{"compound": "Si-O hydrolysis of Si(OH)3-OZr(OH)3 (Zr silicate cluster) aided by H3PO4(aq)", "system": "with 3 extra explicit water molecules and 1 M etchant, via an associative route", "method": "ωB97M-V/SMD//B3LYP-D4", "remark": "this method missed its lab check; includes the metal's uptake of water; the metal may hold too few waters; forms with a further bridge, which can be much lower, were left out", "electronic energy ΔE of the prereaction complex referenced to the free reactants [kJ mol⁻¹]": -159.5, "ΔE_elec of TS1 (Si-O formation) vs. separated reactants [kJ mol⁻¹]": -83.7, "electronic energy of adduct IM1 with respect to the separated reactants [kJ mol⁻¹]": -92.6, "Eel(TS2, H transfer) − Eel(separated reactants) [kJ mol⁻¹]": -87.1, "electronic energy of the addition intermediate Int2 relative to the separated-reactant asymptote [kJ mol⁻¹]": -94.7, "electronic energy change from the separated reactants to transition state 3 (Si-O bond dissociation) [kJ mol⁻¹]": -81.1}
{"compound": "F-covered Mo(110) at a coverage of 28.6 F atoms/nm², starting from the clean surface", "system": "surface unit cell of 0.84 nm²", "method": "r2SCAN+rVV10", "remark": "a rebuilt layer, which a real surface needn't reach", "initial mean Bader charge on lifted surface Mo with 4 bonds to added F [e]": -0.07, "average Bader charge after modification on lifted surface Mo bonded to 4 added F [e]": 1.90, "mean Mo–Mo back-bond length before modification (intact bonds, lifted surface Mo bonded to 4 added F) [Å]": 2.723, "⟨d_Mo–Mo⟩ of intact back bonds on the modified surface (lifted surface Mo bearing 4 added F) [Å]": 2.213}
{"compound": "θ-Al2O3", "space_group": "No. 12", "system": "complex formed by an O vacancy and an Al vacancy, charge 0, spin 1/2, on the Al site with 4 O at a mean 1.77 Å and the O site with 3 Al at a mean 1.83 Å, about Cs symmetry, nucleus: Al with 4 O at 1.73 to 1.80 Å, 3.37 Å from the atom with the most spin, mean of 2 alike", "method": "PBEsol on HSE06 geometries", "remark": "the isotropic part lacks core polarization", "²⁷Al isotropic hyperfine coupling constant [MHz]": -2.13, "²⁷Al dipolar hyperfine coupling b (A∥ = a_iso + 2b) [MHz]": 0.38}
{"compound": "β-N4Si3", "space_group": "No. 176", "system": "Sb on the N site, N site surrounded by 3 Si atoms averaging 1.74 Å away, m_tot(q = +3) = 1 μB, m_tot(q = +2) = 0 μB, q = +2 not in its ground-state configuration", "method": "HSE06 + one-dimensional multiphonon theory", "remark": "it has rearranged away from the named sites; the repulsion is overstated; such values missed their lab check badly, and real capture can be far faster", "direct NMP hole capture cross section, 300 K, charge state +2 [cm²]": 3e-22, "direct NMP hole capture cross section, 150 K, charge state +2 [cm²]": 3.2e-24, "direct NMP hole capture cross section, 450 K, charge state +2 [cm²]": 2.5e-21, "direct multiphonon rate coefficient for hole capture at T = 300 K into the defect with initial charge q = +2 [cm³/s]": 3.5e-15, "thermal activation energy of σp near 300 K, hole capture by the defect in charge state +2 [eV]": 0.15}
{"compound": "Sc in place of Al paired with O in place of N at the 180° domain wall on (10-10) in wurtzite AlN", "system": "the zigzag inversion boundary IDB*, charge +1, defect at (0.333, 0.667, 0) and (0.333, 0.667, -0.5) of the non-polar parent's cell, one defect per 93 Å² of wall", "method": "r2SCAN+rVV10", "shortest Sc bond length at the most stable site at the domain wall [Å]": 2.02, "Bader atomic charge of Sc in the minimum-energy configuration at the domain wall [e]": 1.89, "shortest O bond length at the most stable site at the domain wall [Å]": 1.86, "Bader atomic charge of O in the minimum-energy configuration at the domain wall [e]": -1.76, "shortest bond length of Sc in the energetically favoured domain [Å]": 2.01, "Bader charge of Sc in its preferred domain [e]": 1.90}
{"compound": "low-density amorphous InGaZnO4 (5.53 g/cm³)", "system": "O atom (bonded to 2 In, 1 Ga and 1 Zn; 3.69 Å from the defect) at an O vacancy (charge +2; the missing O was bonded to 1 In, 1 Ga and 2 Zn; nearest metals Ga at 2.4 Å, In at 2.5 Å, Zn at 2.5 Å, Zn at 2.8 Å and Ga at 3.2 Å)", "method": "LAK on r2SCAN geometries", "remark": "such values missed their lab check; a learned potential made the glass", "NQCC C_Q for ¹⁷O [MHz]": -2.08}
{"compound": "adsorbate-free Rh (111) facet", "system": "surface Rh atom (bonded to 9 Rh, and to N of the adsorbate; 0.1 Å above the adsorbate-free surface's top heavy atom) beside intact adsorbed MeNH2, surface coverage 1.01 nm⁻²", "method": "r2SCAN ΔSCF on r2SCAN+rVV10 geometries", "remark": "its lab check passed, but had no case like this", "Rh 3d5/2 core-level binding energy relative to EF (calibrated against one experimental peak) [eV]": 307.20, "Rh 3d5/2 core-level shift with respect to the substrate line [eV]": -0.02, "ΔBE_initial(Rh 3d5/2) vs. substrate peak [eV]": -0.19, "final-state (screening) contribution to the Rh 3d5/2 binding energy shift from the substrate line [eV]": 0.17}
{"compound": "t-PbTiO3(001) (space group P4mm) between VN(001) electrodes in short circuit", "system": "17 cation planes thick, ending in PbO, rock-salt VN strained to fit the film, abrupt single-domain model", "method": "spin-polarized r2SCAN+rVV10 on geometries relaxed without spin", "remark": "the same calculation in HSE06 missed its lab check; the electrode is strained by up to 5.3%; carriers spilled into the film in r2SCAN+rVV10, so barriers and fields reflect a pinned band edge, not the interface", "n-type SBH (polarization away from the interface) [eV]": -0.10, "n-type SBH (polarization into the interface) [eV]": -0.03, "p-type Schottky barrier with polarisation pointing away from the interface [eV]": 2.16, "hole barrier Φh at the interface with positive bound polarization charge [eV]": 2.08}
{"compound": "Pca2_1 HfO2 (110) slab in vacuum (8 cation layers)", "system": "biaxially strained by -1.5%, bare surfaces, polar axis [001]", "method": "r2SCAN+rVV10", "remark": "the same calculation in HSE06 missed its lab check; the k-mesh can miss a band edge", "ionisation potential from the bulk valence band maximum averaged over the two faces [eV]": 6.25}
{"compound": "gas-phase reaction Si(SiMe3)4 → Si(SiMe3)3 + SiMe3", "method": "r2SCAN-D4//PBE0-D3(BJ)", "BDE at 298 K [kJ mol⁻¹]": 297.6}
{"compound": "single gas-phase pair of neutral F and Tl atoms", "system": "energies in the center-of-mass system, classical scattering by the repulsive branch of the lowest state identified", "method": "scalar-relativistic Hartree-Fock", "remark": "not checked against measurements", "momentum-transport cross section for collisions at 100 eV [Å²]": 3.51, "momentum-transport cross section for collisions at 300 eV [Å²]": 2.11, "momentum-transport cross section for collisions at 1000 eV [Å²]": 1.08, "momentum-transport cross section for collisions at 3000 eV [Å²]": 0.528}
{"compound": "free-standing (101) slab of tetragonal (P42/nmc) HfO2 with 6 cation layers", "system": "Miller indices based on a 3.6 × 3.6 × 5.2 Å unit cell, unpassivated, 2 Lu_Hf + 1 V_O per 45 Å² cell, Lu in the surface cation layer", "method": "PBEsol on r2SCAN+rVV10 geometries", "remark": "not checked against measurements; the doped film is only metastable", "solution energy (taking up bixbyite Lu2O3 and giving off monoclinic HfO2) [eV per Lu]": -0.476, "E_vac offset change vs. undoped film (dopant-side face − far face) [eV]": 0.03}
{"compound": "CH3C(CH3)OH(ads) → CH3C(CH3)O(ads) + H(ads) on the Ir(111) surface", "method": "r2SCAN+rVV10//rev-vdW-DF2", "remark": "the same calculation in rev-vdW-DF2 missed its lab check", "ETS − EIS, with the adsorbed reactant as initial state [eV]": 0.76}
{"compound": "gaseous PbO", "system": "name: lead monoxide", "method": "ωB97X-D3(BJ)", "zero-point energy correction [eV]": 0.051, "harmonic wave number ν̃_harm [cm-1]": 819}
{"compound": "amorphous In-Ga oxide (In:Ga = 3:1)", "system": "O atom (bonded to 2 In and 1 Ga at 1.83 to 2.11 Å) (the lower in coupling of 2 such), defect-free, quenched sample 2", "method": "LAK on r2SCAN geometries", "remark": "such values missed their lab check; a learned potential made the glass", "NQCC C_Q for ¹⁷O [MHz]": 4.79}
{"compound": "gas-phase reaction MoOCl4 + Si(OH)(CH3)(OSiH3)2 → MoO(OSi(CH3)(OSiH3)2)Cl3 + HCl", "system": "second reactant: a molecular model of a silanol beside a methyl; surface modeled: a low-k organosilicate", "method": "transition-state theory with Eckart tunneling on ωB97M-V//ωB97X-D3(BJ)", "remark": "not checked against measurements", "decadic logarithm of the reaction rate constant in cm³ per molecule per second at 100 °C in the high-pressure limit": -16.8, "decadic logarithm of the reaction rate constant in cm³ per molecule per second at 200 °C in the high-pressure limit": -16.8, "decadic logarithm of the reaction rate constant in cm³ per molecule per second at 300 °C in the high-pressure limit": -16.8, "decadic logarithm of the reaction rate constant in cm³ per molecule per second at 400 °C in the high-pressure limit": -16.7}
{"compound": "adsorbed TaCl5 on hydroxylated hexagonal-phase La2O3(0001) with a hydroxyl density of 10.0 OH nm⁻²", "system": "not dissociated, surface concentration 0.83E14 cm-2", "method": "r2SCAN+rVV10", "remark": "one of several forms of this termination; the surface is metastable, as it has a lower form; a bond of the surface opens", "net charge of the adsorbed species by Bader partitioning [e]": -0.47, "adsorbate-induced shift of the vacuum level [eV]": 2.24}
{"compound": "zinc-blende AlAs", "system": "Nb on the Al site", "method": "DD-RSH-CAM", "remark": "a charge may not be stable", "highest stable charge q [e]": 2}
{"compound": "the gas-phase reaction AlCl2(NEtMe) → AlCl2 + NEtMe", "method": "a collision-limit estimate on r2SCAN-D4//PBE0-D3(BJ)", "remark": "not checked against measurements", "log₁₀ of the upper-bound high-pressure-limit rate coefficient in s⁻¹ at 200 °C": -19.7, "log₁₀ of the upper-bound high-pressure-limit rate coefficient in s⁻¹ at 300 °C": -12.8, "log₁₀ of the upper-bound high-pressure-limit rate coefficient in s⁻¹ at 400 °C": -8.1}
{"compound": "polar orthorhombic Hf0.5Zr0.5O2 containing Ge on 3.12% of cation sites and uncompensated V_O on 1.56% of O sites", "system": "stress-free, single Zr16Hf15GeO63 special quasirandom structure, collective polarization reversal through the Pbcm intermediate with oxygen crossing the cation planes", "method": "r2SCAN+rVV10", "mean anion travel with respect to the cation sublattice [Å]": 0.716, "path-averaged effective charge of an anion [e]": -2.05}
{"compound": "a-InGaZnO (In:Ga:Zn = 10:1:1)", "system": "In atom (bonded to 5 O; 3.96 Å from the defect) at interstitial H (charge -1; as a hydroxyl; nearest metals Ga at 2.4 Å, In at 2.4 Å, Zn at 2.6 Å, In at 2.8 Å and In at 3.1 Å)", "method": "HSE06 on r2SCAN geometries", "remark": "such values missed their lab check, which had only other elements; a learned potential made the glass; metals trap two of the electrons, and in HSE06 such forms are almost never as stable as charge +1; includes a lasting rearrangement of the glass", "nuclear quadrupole interaction constant C_Q(¹¹⁵In) [MHz]": 258}
{"compound": "substitutional Zn on Ti sites at the (011) twin boundary in C54 TiSi2", "system": "coverage of 0.88 solute atoms per nm², with c the longest axis and a the shortest", "method": "LAK + Landauer transport", "remark": "the same calculation in r2SCAN missed its lab check on pure metals' clean boundaries; may not be converged", "excess specific resistance relative to the clean boundary [fΩ m²]": 0.377, "RA [fΩ m²]": 1.19, "⟨R⟩, average electron reflection probability [%]": 42.3, "Landauer conductance per unit area [×10¹⁵ S/m²]": 0.3551}
{"compound": "interstitial O in a non-crystalline In-Ga-Zn mixed oxide (In:Ga:Zn = 5:1:6 by moles of metal)", "system": "site average", "method": "HSE06 (relaxed in HSE06)", "remark": "a learned potential made the glass; not checked against measurements, and a related check on crystals missed", "(0/-) level's depth below the conduction band minimum [eV]": 0.30, "(-/2-) level's depth below the conduction band minimum [eV]": 1.14, "(0/2-) level relative to the valence band maximum [eV]": 1.50, "(0/-) level relative to the valence band maximum [eV]": 1.93, "(-/2-) level relative to the valence band maximum [eV]": 1.08}
{"compound": "gas-phase dissociative ionization e⁻ + Si(CH2Ph)Cl3 → Si(CH2Ph)Cl2 + Cl⁺ + 2 e⁻", "method": "PBE0-D3(BJ)//ωB97X-D3(BJ)", "remark": "not checked against measurements", "thermodynamic threshold (T = 0 K) [eV]": 17.64}